Calculated properties

| formula | symmetry | case | functional | remark | result |
|---|---|---|---|---|---|
| Ru(0001), with a quarter layer of O in hcp hollows (2×2) | - | surface Ru atom (bonded to O and 9 Ru, and to Ru of the adsorbate; 1.2 Å below the adsorbate-free surface's top heavy atom; one of 2 alike) beside reacted (benzene)(1,3-cyclohexadiene)ruthenium (split into C6H8Ru (on O and Ru) and C6H6 (with no bond to the surface)), coverage 0.99 per nm² | r2SCAN+rVV10 | other products may be lower | bond length Ru-O 2.03 Å; shortest bond length Ru-Ru 2.53 Å; longest bond length Ru-Ru 2.84 Å; bond length Ru-Ru (to the adsorbate) 2.55 Å |
| CCHCHCHCC* → CCHCHCHC* + C* step on the Si-terminated (210) surface of TiSi (axes b < c < a) | - | - | rev-vdW-DF2 | - | C-C distance in the transition state (breaking bond) 2.15 Å; magnitude of the transition state's imaginary frequency (rigid slab) 211 cm-1; net Bader charge on the adsorbate in the transition state -3.80 e; zero-point correction to the forward barrier -0.07 eV |
| Si DB backed by three Si atoms near the Si(001)/HfO2 interface | - | 0.7 Å into the Si from interface 2, the lower (001) face of Si against HfO2, total charge 0, reaction: Si-H + HF → Si-F + H2 | RPBE + transition-state theory with a kT/h prefactor | one path at one site in one model; not checked against measurements | log10 of the zero-point-corrected forward rate per second (at 125 °C) -4.6; log10 of the zero-point-corrected forward rate per second (at 400 °C) 2.8; log10 of the zero-point-corrected reverse rate per second (at 125 °C) -14.1; log10 of the zero-point-corrected reverse rate per second (at 400 °C) -2.8 |
| (2×1)-reconstructed Si(001) slab with the remaining surface sites capped by H atoms | - | reaction GeH3SiH3(g) → GeH3* + SiH3* (dissociative adsorption) at the two atoms of one dimer (bare Si and bare Si), calculated in a cell of 2.36 square nanometers | transition-state theory on r2SCAN+rVV10 | this method missed its lab check on barriers; a lower path may exist | log10 of the rate constant of crossing the barrier in s⁻¹ (from the adsorbed state, 800 °C) 8.7; log10 of the rate constant of crossing the barrier in s⁻¹ (from the adsorbed state, 1000 °C) 9.3 |
| beta-SiC | - | Si_i, 3C polytype, charge 0, C2v symmetry, local vibrational mode: the 3rd highest of 4, mostly of atoms other than the defect's Si, in a phonon gap | HSE06 at r2SCAN's lattice | its lab check passed, but had no case like this | harmonic wavenumber 692 cm-1 |
| interstitial H at the (011) twin boundary in monoclinic HfO2 | - | q = +1, areal solute density of 1 per 1.13 nm² | DFT-PBEsol | not checked against measurements; no finite-size charge correction; the two grains differ in potential | segregation energy from an interstitial site in bulk HfO2 (negative if bound) (most stable site) -0.33 eV |
| deprotonation of [Pd(SO4)(H2O)3] to [Pd(SO4)(OH)(H2O)2]⁻ and H⁺ in aqueous solution | - | ligand, in any protonation state: sulfate | ωB97M-V/C-PCM//B3LYP-D4 with no outer waters and a literature proton hydration energy | the same calculation in ωB97M-V/SMD missed its lab check | pKa at 25 °C 0.6 |
| HfSiO4 | I41/amd | F on O's site next to La on Hf's site, charge 0, atom: Hf with 7 O at 2.06 to 2.34 Å and 1 F at 2.43 Å, 2.4 Å from the defect | r2SCAN ΔSCF | such values missed their lab check, which had only other elements; the frozen core may make Hf's shifts 10 to 20% too large | core-level Hf 4f binding-energy shift (relative to the perfect crystal) 0.32 eV; initial-state part of the Hf 4f shift (relative to the perfect crystal) 0.29 eV; final-state (screening) part of the Hf 4f shift (relative to the perfect crystal) 0.03 eV |
| rutile TiO2 | P42/mnm | Tc on Ti's site, charge +1, spin 1, about C2 symmetry, nucleus: O with 1 Tc at 1.85 Å and 2 Ti at 2.08 Å, 1.85 Å from the atom with the most spin | DFT-HSE06 | - | principal ¹⁷O hyperfine value (smallest in size) 5.69 MHz; principal ¹⁷O hyperfine value (middle in size) 9.49 MHz; principal ¹⁷O hyperfine value (largest in size) -14.0 MHz; core-polarization part of the isotropic ¹⁷O hyperfine coupling 3.01 MHz |
| wurtzite AlN | - | Li_Al-O_N complex, charge 0, spin 1/2, about Cs symmetry, nucleus: Li with 3 N at 1.92 to 2.35 Å and 1 O at 2.03 Å, part of the defect, 2.35 Å from the atom with the most spin | PBEsol on HSE06 geometries | the sign means little, as η is near 1 | quadrupole coupling eQVzz/h of ⁷Li -0.28 MHz |
| VN | Fm-3m | in tension along [100], other stresses relaxed | DFT-r2SCAN | in r2SCAN the structure is unstable, or nearly so, even before it's strained; run without spin, though a magnetic state lies lower at the highest stress | strain energy (at 1% tensile strain) 1.5 meV/atom; strain energy (at 2.5% tensile strain) 8.8 meV/atom; strain energy (at 5% tensile strain) 31.5 meV/atom; strain energy (at 7.5% tensile strain) 63.8 meV/atom; strain energy (at 10% tensile strain) 101.9 meV/atom; strain energy (at 12.5% tensile strain) 143.2 meV/atom |
| low-density a-InGaZnO4 model with ρ = 4.75 g·cm⁻³ | - | O atom (neighbours Ga at 1.87 Å (which has 4 O), In at 2.07 Å (5 O), In at 2.24 Å (6 O); 1.81 Å from the defect) at an O vacancy (charge +2; the missing O was bonded to 2 In and 1 Ga; nearest metals Ga at 2.1 Å, In at 2.3 Å, In at 3.2 Å, In at 3.2 Å and Zn at 4.0 Å) | r2SCAN with half a core hole | such values missed their lab check; a learned potential made the glass; includes a lasting rearrangement of the glass | shift of the onset of the O K-edge absorption (relative to the same atom without the defect) 0.50 eV; shift of the centroid of the O K-edge absorption (relative to the same atom without the defect) 0.12 eV |
| reaction CH3O* → HCHO* + H* on Al-terminated D023-ZrAl3(110) | - | - | rev-vdW-DF2 | not checked against measurements | reaction energy (each species adsorbed separately) 0.87 eV |
| amorphous Ga-Zn-O with Ga:Zn = 1:5 | - | Zn atom (neighbours O at 1.91, 1.95 and 2.02 Å; H at 1.78 Å; nearest metal Zn at 2.95 Å; 1.78 Å from the defect) at an O vacancy holding two H (charge 0; as two H on metals; the missing O was bonded to 4 Zn; nearest metals Zn at 1.6 Å, Zn at 2.1 Å, Zn at 2.1 Å, Zn at 2.7 Å and Zn at 3.5 Å) | r2SCAN ΔSCF | not checked against measurements; a learned potential made the glass; includes a lasting rearrangement of the glass | core-level Zn 2p binding-energy shift (relative to its element's mean in the defect-free film) 0.28 eV |
| initially bare Mo(100), then modified (added Cl: 2.5 per nm²) | - | recoil ejection of MoCl from the surface, kick along the outward normal to the group MoCl as a whole with ligands that it shared with its neighbours, which has 9 Mo-Mo and 1 Cl-Mo bonds to the surface and whose Mo lies 2.12 Å below the highest atom, 0.79 nm² cell at 0 K | r2SCAN+rVV10 on r2SCAN geometries | the same calculation in r2SCAN missed its lab check on differences between elements' cohesive energies | frozen-atom removal energy (to take neutral MoCl far away with every atom frozen) 8.00 eV |
| GeO2 with an amorphous structure | - | one H2 molecule, site of lowest insertion energy in one supercell, nearest atom of the unperturbed glass 3.01 Å from its center, tightest contact H–O 2.75 Å, thermal motion neglected | r2SCAN+rVV10 | a learned potential made the glass | harmonic wavenumber of the guest with the glass held still (highest mode) 4330 cm-1; harmonic wavenumber of the guest with the glass held still (2nd highest mode) 320 cm-1; harmonic wavenumber of the guest with the glass held still (3rd highest mode) 260 cm-1; harmonic wavenumber of the guest with the glass held still (4th highest mode) 210 cm-1; harmonic wavenumber of the guest with the glass held still (5th highest mode) 130 cm-1 |
| α-Ga2O3 (R-3c) doped with Ce on 6.25% of the Ga sites (2.6×10²¹ cm⁻³) | - | periodic neutral impurities, r2SCAN lattice of the undoped host, spin-orbit coupling neglected | DFT-r2SCAN | not checked against measurements; dopant states pin the Fermi level, so the carrier count is an estimate | shift of the valence band edge on doping (aligned at the host's cores) -0.064 eV; spectral weight kept by the valence band edge 81 %; share of the valence band edge on Ce 4.0 %; spin splitting of the valence band edge (minority minus majority) 0.001 eV; shift of the conduction band edge on doping (aligned at the host's cores) 0.250 eV; spectral weight kept by the conduction band edge 84 % |
| AlInP2 | P-4m2, no. 115 | Mo_In, dopant-favourable growth limit, (Δμ_Mo, Δμ_In) = (-1.16, -0.5) eV with respect to the elements | r2SCAN with HSE06 band edges | not checked against measurements | formation energy with Fermi level at valence band top (charge +3) 2.26 eV; formation energy with Fermi level at valence band top (charge +2) 1.65 eV; formation energy with Fermi level at valence band top (charge +1) 1.63 eV; formation energy with Fermi level at valence band top (charge 0) 2.88 eV; formation energy with Fermi level at valence band top (charge -1) 4.74 eV; formation energy with Fermi level at valence band top (charge -2) 7.33 eV |
| aqueous cleavage of the Si-Ge bond of Si(OH)-Ge at a corner of a ten-atom cage cut from silicon and capped with H, as on a (111) face, with Si elsewhere (a cluster model of SiGe) by water | - | model with 3 extra explicit waters, reacting directly in pure water without forming an adduct | ωB97M-V/SMD//B3LYP-D4 | this method missed its lab check; the change with temperature is unreliable; ωB97M-V's barriers for Ge and SiGe are far above those from measured etch rates | Gibbs energy barrier at 80 °C (largest rise from the reactants or any minimum reached first) 84.5 kJ/mol; log10 of the Eyring rate per bond in s⁻¹ (80 °C, in pure water) 0.4; Gibbs energy barrier at 160 °C (largest rise from the reactants or any minimum reached first) 98.4 kJ/mol; log10 of the Eyring rate per bond in s⁻¹ (160 °C, in pure water) 1.1 |
| amorphous Ga-Zn-O with Ga:Zn = 2:1 | - | O atom (neighbours Ga at 1.86 Å (which has 4 O), Ga at 1.90 Å (4 O), Ga at 1.92 Å (2 O); 2.77 Å from the defect) at an O vacancy holding one H (charge 0; as H on metal; the missing O was bonded to 2 Ga and 1 Zn; nearest metals Zn at 1.7 Å, Ga at 2.1 Å, Ga at 2.5 Å, Ga at 3.0 Å and Ga at 3.2 Å) | LAK on r2SCAN geometries | not checked against measurements; a learned potential made the glass; it may ionize in a larger cell; this form is never the stable one in HSE06 | isotropic ¹⁷O hyperfine coupling -63.7 MHz; principal ¹⁷O hyperfine value (smallest in size) -54.7 MHz; principal ¹⁷O hyperfine value (middle in size) -55.0 MHz; principal ¹⁷O hyperfine value (largest in size) -81.4 MHz |
| amorphous In-Ga-O with In:Ga = 3:1 | - | O atom (bonded to 3 In and 1 Ga; to 2 In and 2 Ga without the defect; 2.82 Å from the defect) at interstitial H (charge -1; as a hydroxyl; nearest metals Ga at 2.3 Å, In at 2.6 Å, In at 2.8 Å, Ga at 3.0 Å and In at 3.3 Å) | DFT-r2SCAN | such values missed their lab check; a learned potential made the glass; the structure isn't a minimum in HSE06; it may ionize in a larger cell; metals trap two of the electrons, and in HSE06 such forms are almost never as stable as charge +1; includes a lasting rearrangement of the glass | quadrupole coupling C_Q of ¹⁷O -3.46 MHz; field-gradient asymmetry η 0.27 |
| substitutional La at the Si site near the interface between SiO2 and the polar faces of 4H-SiC | - | 3.0 Å into the amorphous SiO2 from interface 2, the C face, (000-1), of 4H-SiC against SiO2, at a site bonded to 1 C + 3 O | TASK | one site in one model; includes a wider rearrangement of the stack; not converged with the cell's size; the same calculation in HSE06 missed its lab check | transition level above valence band of 4H-SiC (+1/-1) 1.42 eV |
| amorphous In-Ga-Zn oxide (In:Ga:Zn = 3:1:1) | - | O atom (bonded to 3 In and 1 Zn; 3.53 Å from the defect) at interstitial H (charge +1; as a hydroxyl; nearest metals In at 2.5 Å, Ga at 2.6 Å, Zn at 2.6 Å, In at 2.6 Å and In at 2.7 Å) | DFT-r2SCAN | such values missed their lab check; a learned potential made the glass | quadrupole coupling C_Q of ¹⁷O -1.42 MHz; field-gradient asymmetry η 0.81 |
| Ni_Ti at the (113) twin boundary in C54 TiSi2 | - | ground-state site, one solute per 0.72 nm², lattice constants a < b < c | DFT-r2SCAN | - | shortest Ni-Si distance from the solute 2.30 Å; shortest Ni-Ti distance from the solute 3.04 Å; Bader charge of the Ni solute -0.50 e; Voronoi volume of the Ni solute 13.4 Å³ |
| gas-phase abstraction Ru(cod)(CO)3 + Cl → Ru(cyclo[CH2CH2CHCHCH2CHCHCH])(CO)3 + HCl | - | cod: 1,5-cyclooctadiene | ωB97X-D3(BJ) | - | C-H distance (reacting bond in the first reactant) 1.10 Å; C-H Mayer bond order (reacting bond in the first reactant) 0.94; Hirshfeld charge on the Ru in the first reactant 0.27 e; Hirshfeld charge on the C at the reaction site in the first reactant -0.07 e |
| wurtzite GaN | P63mc, no. 186 | Fe_Ga-Mg_Ga complex, charge -1, spin 5/2, about Cs symmetry, nucleus: Fe with 4 N at 1.92 to 1.98 Å, part of the defect and with the most spin | r2SCAN on HSE06 geometries | transition-metal guests' couplings missed their lab check; the orbital term is left out, and may be large | isotropic ⁵⁷Fe hyperfine coupling a -10.8 MHz; axial ⁵⁷Fe hyperfine coupling b (A∥ = a + 2b) -0.15 MHz |
| Re | P63/mmc | free-standing 2.95 nm thick (10-11) film, 28 atomic layers, both faces Re-terminated and cut 0.35 Å above the next layer | RPBE on rescaled r2SCAN geometries | this method missed its lab check on elements' work functions | work function 4.79 eV |
| bare Rh(111) | - | Cl atom (in Cl2Ti; bonded to Ti, and to Rh of the surface; one of 2 alike) of the adsorbed product of the step TiCl3* → TiCl2* + Cl* (earlier: TiCl4 dissociates at its bond to Cl), coverage 1.01 per nm² | PBEsol ΔSCF on r2SCAN+rVV10 geometries | its lab check passed, but had no case like this; the product may have lower forms | core-level Cl 2p3/2 binding energy (from the Fermi level, calibrated to one measured line) 198.45 eV |
| hydrogenated amorphous silicon, with 10% H (modelled as H12Si108) | - | reaction Si-Si + CH3OH → Si-OCH3 + H-Si of one molecule with one Si-Si bond, at one 2.45 Å bond picked for a low transition state, with the attacked Si bonded to 1 H and 3 Si, and the leaving Si to 4 Si at angles of 109°, 119° and 122° to the bond, at the transition state | r2SCAN+rVV10 | a learned potential made the glass | Bader charge of the attacked Si 0.78 e; Bader charge of the leaving Si 0.15 e; Bader charge of the molecule's O -1.33 e; Bader charge of the transferred H 0.46 e |
| TiN(001)/amorphous SiO2/TiN(001) with an excess of 1.7 O atoms nm⁻² | - | O atom (bonded to 1 Si at 1.61 Å and 1 Ti at 1.96 Å with an angle of 130°; 2.4 Å from the defect's centre; 2.0 Å into the amorphous SiO2 from the electrode's outer plane) at an O vacancy (2.0 Å into the amorphous SiO2 from the electrode's outer plane) in a stack | PBEsol ΔSCF on r2SCAN geometries | atoms' shifts narrowly missed their lab check; one small model of the interface; the oxide's binding energies are probably too high | core-level O 1s binding energy (from the Fermi level, calibrated to one measured line) 530.56 eV |
| gaseous ZrH(iPr)3 | - | name: hydridotriisopropylzirconium | binary-encounter-Bethe (BEB) theory on G0W0 levels//ωB97X-D3(BJ) | not checked against measurements | total electron-impact ionization cross section at 50 eV 33.2 Å²; total electron-impact ionization cross section at 70 eV 34.4 Å²; total electron-impact ionization cross section at 100 eV 33.0 Å²; total electron-impact ionization cross section at 200 eV 25.5 Å²; total electron-impact ionization cross section at 500 eV 14.7 Å²; total electron-impact ionization cross section at 1000 eV 8.84 Å² |
| bare (100) face of W | - | one impact of a neutral 25 eV He atom, perpendicular impact on a slab at 0 K, lateral offsets of 1.18 and 1.79 Å from two uppermost W atoms, depth positive below the highest host atom and negative above | r2SCAN molecular dynamics | one trajectory, not a mean | kinetic energy of the projectile (at 212.7 fs) 7.02 eV |